DFT results

Cs₂AgScI₆ (space group Fm3̄m) by r2SCAN+rVV10 => ΔEf -1.36 eV per atom
V2O3F (space group Amm2) by r2SCAN+U => ΔEf -2.67 eV per atom